Calculated properties

tetragonal (P42/nmc) Hf0.25Zr0.75O2:Ca with Ca at a cation-site fraction of 6.25% and compensating V_O at an O-site fraction of 3.12%, fully relaxed Zr23Hf7Ca2O62 supercell, one special quasi-random structure
functional: r2SCAN+rVV10
remark: the tetragonal cell is distorted, and is tetragonal only on average
CN_eff(Ca): 6.7
mean bond length at Ca sites: 2.358 Å
CN_eff(Zr): 6.7
mean bond length at Zr sites: 2.152 Å
CN_eff(Hf): 6.6
mean bond length at Hf sites: 2.127 Å

transfer of CH3C(O)CHC(CH2)O from adsorbed Ni(CH3C(O)CHC(CH2)O) onto the Al-terminated NiAl(100) surface leaving Ni as an adatom
functional: harmonic transition-state theory on optB88-vdW//rev-vdW-DF2
remark: the same calculation in rev-vdW-DF2 missed its lab check on barriers
log10 of the forward rate constant in s⁻¹ at 200 °C: 3.5
log10 of the forward rate constant in s⁻¹ at 300 °C: 5.1
log10 of the forward rate constant in s⁻¹ at 400 °C: 6.2
log10 of the site-normalized backward rate constant in s⁻¹ at unit coverages, 300 °C: 1.4

substitutional Hf at a top-layer Si site of Ni/Si-terminated NiSi(010), shortest axis b, longest axis c
functional: r2SCAN+rVV10 on rescaled rev-vdW-DF2 geometries
remark: the same calculation in rev-vdW-DF2 missed its lab check on pure metals
E_f(Hf_Si) with respect to solid Hf and Si: -0.23 eV
ΔE_seg (this site minus the equivalent site at 5.0 Å depth): -1.05 eV

near-interface C_O in an a-SiO2/a-InGaZnO4 stack, 1.7 angstroms inside the InGaZnO4 (amorphous) from interface 1
functional: TASK
remark: one site in one model; shallow levels aren't counted; includes a wider rearrangement of the stack; its depth differs with its charge
most stable defect charge state with the Fermi energy at the amorphous InGaZnO4 valence-band edge: 6 e
q(EF = E_CBM), a-InGaZnO4: -2 e

coherent Si0.5Ge0.5/Si(001) heterostructure with Si0.5Ge0.5 strained to the substrate, Si atom (bonded to 2 Ge at 2.40 to 2.41 Å and 1 Si at 2.49 Å; 2.0 Å from the defect's centre; 4.9 Å into the Si0.5Ge0.5 from the interface) at a Si vacancy (charge -1; spin moment 1 μB; 3.5 Å into the Si0.5Ge0.5 from the interface) in a stack
functional: hybrid DFT (HSE06)
remark: one small model of the interface
ground-state intrinsic atomic orbital (IAO) charge on the silicon atom: 0.08 e

gaseous Mg(OH)(hfac), name: (hexafluoroacetylacetonato)(hydroxo)magnesium
functional: binary-encounter-Bethe (BEB) theory on G0W0 levels//ωB97X-D3(BJ)
remark: not checked against measurements
total ionization cross section at an incident electron energy of 100 eV: 21.9 Å²
total ionization cross section at an incident electron energy of 200 eV: 19.4 Å²
total ionization cross section at an incident electron energy of 500 eV: 12.5 Å²
total ionization cross section at an incident electron energy of 1000 eV: 7.86 Å²

4H-SiC (space group P63mc), Si on C's site next to Si on C's site, 4H polytype, charge +1, spin 1/2, on the hexagonal site of C and the hexagonal site of C, about Cs symmetry, nucleus: Si with 4 Si at 2.17 to 2.22 Å, part of the defect and with the most spin, mean of 2 alike
functional: r2SCAN on HSE06 geometries
site spin magnetisation (Voronoi-cell integration): 0.164 electrons

arsenic-doped silicon cluster model SiH2(OH)–AsH2 undergoing Si–As bond cleavage by NH2O⁻ (aq), associative attack at 1 molar etchant, with 3 more water molecules included explicitly
functional: ωB97M-V/SMD//B3LYP-D4
remark: this method missed its lab check
Eel(reactant complex) − Eel(separated reactants): -78.5 kJ/mol
relative electronic energy of TS1 (Si–O bond forming, separated reactants = 0): -47.8 kJ/mol
electronic energy change from the separated reactants to the first intermediate (adduct): -74.6 kJ/mol
electronic energy of the second transition state (Si–As bond breaking) with respect to the isolated reactants: -73.4 kJ/mol
ΔE_elec of INT2 (bond broken, new group on the center) vs. separated reactants: -88.9 kJ/mol
electronic energy of TS3 (H transfer) relative to the separated reactants: -64.2 kJ/mol

rutile TiO2 (space group No. 136), H_i, total spin moment of 0 μB in the +1 charge state and 1 μB in the 0 charge state
functional: DD-r2SCAN
remark: depends on the cell's size; from an extrapolated curve; such barriers missed their lab check, and real ones can be far lower
classical barrier for electron capture at charge state +1 (configuration-coordinate diagram): 0.09 eV
ΔEb for e⁻ capture (Marcus), initial charge state +1: 0.10 eV

Pt (space group Fm-3m), Mn on Pt's site at the 1/2⟨110⟩ 60° dislocation, Burgers vector 1/2⟨110⟩, line along ⟨110⟩, glide plane (111), one defect per 8.3 Å of line
functional: DFT (PBEsol)
remark: the same calculation in r2SCAN missed its lab check in other metals; only the best place tried, as it's hardly bound or is repelled
defect–dislocation binding energy, positive for attraction: 0.02 eV

interstitial O in the near-interface region of the Al2O3/GaN(0001) system, 5.4 Å into the GaN from interface 2, the N face, (000-1), of GaN against Al2O3, bonded to 4 Ga at charge +2, bonded to 2 Ga + 1 N at charge 0
functional: hybrid DFT (HSE06)
remark: one site in one model
net magnetic moment (spin only) in charge state 0: 0.00 Bohr magnetons
O–N bond length, the shortest bond of the O atom, in charge state 0: 1.433 Å
intrinsic atomic orbital charge, O atom, q = 0: -0.52 e

Ni3Si (space group No. 221), Pt_Si
functional: RPBE on r2SCAN geometries
remark: not checked against measurements
Pt impurity formation energy, referenced to bulk Pt and bulk Si: 2.39 eV

β-Si3N4(0001) with surface densities of 6.0 NH2/nm² and 6.0 NH/nm², etch step F2(g) → 2 F (near the surface, with no covalent bond to it), with none of the surface's bonds parted, where those two aren't free atoms, but lie 2.0 Å apart as the molecule's anion (the first reaction of F2 near the Si-N back bond of (*N)2SiF2; once the site has reacted with 1 HF; the site also has a dative bond to *NH2), surface unit cell of 1.50 nm²
functional: rev-vdW-DF2//r2SCAN+rVV10
remark: not checked against measurements; its electronic state is in doubt; the gas has taken charge in one state, which semilocal DFT tends to put too low
energy of reaction, separated reactants to product: -1.60 eV

an intermediate of the gas-phase ligand exchange Mo(CH2CHCH2)Cp(CO)2 + GeH4 → MoHCp(CO)2 + GeH3CH2CHCH2, singlet, whose only reacting bonds are the old Mo-C and the new Mo-H
functional: PW6B95-D3(BJ)//ωB97X-D3(BJ)
remark: not checked against measurements
enthalpy at 298 K with respect to the infinitely separated reactants: 84.2 kJ/mol

RuSi (space group No. 221), compressed along the [111] axis, cell otherwise free to relax
functional: RPBE
remark: past the first instability in r2SCAN
compressive true stress σ_true at 24% compressive strain: 275.3 GPa
compressive true stress σ_true at 26% compressive strain: 325.2 GPa
compressive true stress σ_true at 28% compressive strain: 381.7 GPa
compressive true stress σ_true at 30% compressive strain: 445.5 GPa

wet-chemical oxidation of the Ge-Ge bond in the germanium model cluster GeH(GeH3)(OH)-GeH3 by aqueous H2O2 containing F⁻, one-step oxidation mechanism, with 3 additional explicit waters, etchant as a preformed complex at 1 M
functional: LC-ωPBE-D3(BJ)/SMD//B3LYP-D4
remark: this method missed its lab check
relative Gibbs energy of the pre-reactive complex (25 °C, separated reactants as zero): 18.9 kJ/mol
GTS − G_reactants (separated reactants) for making 2 Ge-O bonds, breaking Ge-Ge and O-O and transferring 3 H, at 25 °C: 175.7 kJ/mol
relative free energy of the product complex (PC) at 25 °C, with the sum of the isolated reactants set to zero: -348.6 kJ/mol

amorphous In-Ga-Zn oxide (In:Ga:Zn = 1:3:6), O atom (bonded to 2 Ga and 1 Zn; 3.04 Å from the defect) (the higher in coupling of 2 such) at an O vacancy (charge 0; the missing O was bonded to 1 Ga and 3 Zn; nearest metals Zn at 1.5 Å, Ga at 1.6 Å, Zn at 2.0 Å, Zn at 2.7 Å and Zn at 3.5 Å)
functional: DFT (r2SCAN)
remark: such values missed their lab check; a learned potential made the glass
C_Q(¹⁷O): 6.25 MHz
asymmetry parameter η of the electric field gradient tensor: 0.12

gaseous Pt(MeCp)Me2, name: dimethyl(methylcyclopentadienyl)platinum
functional: binary-encounter-Bethe (BEB) theory on G0W0 levels//ωB97X-D3(BJ)
remark: not checked against measurements
total ionization cross section at an incident electron energy of 8 eV: 0.125 Å²
total ionization cross section at an incident electron energy of 10 eV: 1.05 Å²
total ionization cross section at an incident electron energy of 12 eV: 2.70 Å²
total ionization cross section at an incident electron energy of 15 eV: 6.14 Å²
total ionization cross section at an incident electron energy of 20 eV: 12.7 Å²
total ionization cross section at an incident electron energy of 30 eV: 21.7 Å²

the gas-phase dissociative ionization e⁻ + HfCp(NH2)2 → HfCp(NH2) + NH2⁺ + 2 e⁻
functional: CCSD(T)//ωB97X-D3(BJ)
remark: not checked against measurements
thermochemical reaction threshold ΔE(0 K): 15.50 eV

galena (PbS) (space group No. 225), Mo_Pb
functional: DD-RSH-CAM
remark: this charge state isn't settled
minimum Mo–S interatomic distance in charge state +1: 2.54 Å
Mo off-site displacement, q = +1: 0.03 Å

wurtzite AlN (space group P63mc), Be on Al's site next to Si on Al's site, charge 0, atom: Be with 4 N at 1.79 to 2.01 Å, part of the defect
functional: HSE06 ΔSCF on r2SCAN geometries
remark: such values missed their lab check, which had only other elements
Be 1s core-level shift with respect to Be_Al in the -1 charge state: 0.69 eV

fourth intermediate in the aqueous cleavage of the Ta-O bond of TaO(OH)2-OTaO(OH)2 (a cluster model of Ta2O5) by HF2⁻, 3 further explicit waters, etchant at 1 mol/L, a path on which the metal first binds the new group; at this point: with the bond whole and a new group other than water on the metal
functional: ωB97M-V/SMD//B3LYP-D4
WBI(Ta–O_leaving): 0.46
IAO partial charge of the central Ta: 2.06 e
IAO charge on the leaving O: -0.82 e

monoclinic ZrO2 (space group P21/c), N on O's site next to Nb on Zr's site, charge +1, spin 1/2, on the O site with 3 Zr at a mean 2.09 Å, about C1 symmetry, nucleus: O with 1 Nb at 1.91 Å and 2 Zr at 2.18 to 2.26 Å, 2.66 Å from the atom with the most spin
functional: PBEsol on HSE06 geometries
remark: this charge is never the stable one; the sign means little, as η is near 1
¹⁷O quadrupolar coupling constant CQ: -1.37 MHz

surface-hydroxylated m-HfO2(001) (7.6 OH_br/nm²), C atom (bonded to 3 F and C; C-F 1.32 to 1.38 Å, C-C 1.56 Å) of intact adsorbed hexafluoroacetylacetone (enol), adsorbate coverage of 0.95 per nm²
functional: r2SCAN ΔSCF on r2SCAN+rVV10 geometries
remark: its lab check passed, but had no case like this; at best metastable, as a reacted form is lower
C 1s binding energy (referenced to the vacuum level of the adsorbate-free surface, calibrated to one measured line): 297.80 eV

bare Ru(10-10) following bromine adsorption, 6.5 × 10¹⁴ cm⁻² Br added, surface unit cell of 0.92 nm²
functional: r2SCAN+rVV10
remark: from a provisional projection; r2SCAN+rVV10's magnetism here may be an artefact
average Br–Ru ICOHP of added Br bonded to 3 Ru: -1.57 eV
mean BO(Br–Ru) by ICOBI, added Br bonded to 3 Ru: 0.25

Ga2O3 (amorphous), O atom (bonded to 3 Ga; 3.99 Å from the defect) at interstitial H (charge +1; as a hydroxyl; nearest metals Ga at 2.4 Å, Ga at 2.5 Å, Ga at 2.7 Å, Ga at 3.0 Å and Ga at 3.5 Å)
functional: DFT (r2SCAN)
remark: not checked against measurements; a learned potential made the glass; includes a lasting rearrangement of the glass; without the cell's charged background, about 0.2 eV higher per unit of positive charge; with the core hole its sign may differ
initial-state ΔBE(O 1s) vs. the O mean in the defect-free film: 0.03 eV
initial-state oxygen 1s core-electron binding energy minus that of the same atom without the defect: 0.10 eV

HfZrO4 (space group No. 7), W_Hf-Y_Zr pair, polar orthorhombic phase, Hf and Zr in alternate (001) planes, charge -1, spin 1, about C1 symmetry, nucleus: Hf with 7 O at 2.05 to 2.24 Å, 3.52 Å from the atom with the most spin
functional: PBEsol on HSE06 geometries
site spin magnetisation (Voronoi-cell integration): 0.005 electrons

a shorted capacitor of polar (Pca21) Hf0.5Zr0.5O2 (001) between O-ended IrO2(100) electrodes, 8 cation planes thick, ordered alloy, rutile IrO2 strained to fit the film, abrupt single-domain model, polarization counted from cubic fluorite, with 1/2 O removed and 1/2 F added for each outermost cation at its top interface, polarized away from the top interface
functional: PBEsol on r2SCAN+rVV10 geometries
remark: the same calculation in HSE06 missed its lab check
n-type Schottky barrier with polarisation pointing away from the interface: 2.36 eV
electron Schottky barrier height with polarization pointing toward the interface: 1.24 eV
Schottky barrier for holes ΦBp (P away from the contact): 1.66 eV
Φp (P pointing toward the interface): 2.78 eV

single P adatom on clean tetragonal W2N(001) (β-Mo2N structure)
functional: transition-state theory on rev-vdW-DF2
remark: the same calculation in r2SCAN+rVV10 missed its lab check on barriers; the surface is metastable, as it has a lower form
hopping rate per path in the second easiest direction at 25 °C: 2.6e-25 s⁻¹
hopping rate per path in the second easiest direction at 100 °C: 8.2e-18 s⁻¹
hopping rate per path in the second easiest direction at 250 °C: 2.9e-09 s⁻¹
hopping rate per path in the second easiest direction at 400 °C: 0.00016 s⁻¹

gas-phase dissociative electron attachment e⁻ + Nb(SiMe3)F4 → Nb(SiMe3)F3⁻ + F
functional: B2GP-PLYP-D3(BJ)//ωB97X-D3(BJ)
remark: not checked against measurements
thermochemical reaction threshold ΔE(0 K): 4.01 eV

uncoated GaN(10-10) substrate, ordered monolayer of the phosphonic acid C6H2F5O3P (R-PO(OH)2 → RPO3H* + H*, R = pentafluorophenyl, H* on a surface anion)
functional: optB88-vdW on rev-vdW-DF2 geometries
remark: this kind of calculation missed its lab check; at one density or more, protons moved, so the layer isn't quite the equation's product
surface density that minimises the energy per adsorbed molecule (2.43, 3.04 and 4.06 compared): 3.04 molecules/nm²

diffusion of the pair of substitutional Sn and a vacancy on Si sites along the (113) twin boundary in C54 TiSi2, a < b < c
functional: RPBE
remark: not checked against measurements
defect formation energy at the boundary minus that of the same defect in bulk TiSi2: -2.50 eV